Simulation summary

r2SCAN+rVV10 run on Nb_Mo+O_Se complex, two substituents on neighbouring sites, in isolated free-standing monolayer 2H-MoSe₂ (remark: not checked against measurements) finished: binding energy of the complex (> 0 is attractive) for neutral pair from neutral constituents = 0.33 eV
DFT-HSE06 run on Nb_W+F_Se complex, two substituents on neighbouring sites, in isolated free-standing monolayer 2H-WSe₂ (remark: not checked against measurements) finished: binding energy of the complex (> 0 is attractive) for neutral pair from neutral constituents = 1.69 eV
r2SCAN+rVV10 run on Y_Mo–V_Te complex in free-standing monolayer 2H-MoTe₂ (remark: not checked against measurements) finished: binding energy of the complex (> 0 is attractive) for neutral pair from neutral constituents = 0.80 eV
rev-vdW-DF2 run on substitutional Ru on the W site with an adjacent H adatom in freestanding single-layer 2H-WS₂ (remark: not checked against measurements) finished: binding energy of the complex (> 0 is attractive) for neutral pair from neutral constituents = 1.60 eV
DFT-HSE06 run on Cl on N's site beside Cl on N's site in free-standing monolayer h-BN (remark: not checked against measurements) finished: binding energy of the complex (> 0 is attractive) for neutral pair from neutral constituents = 1.52 eV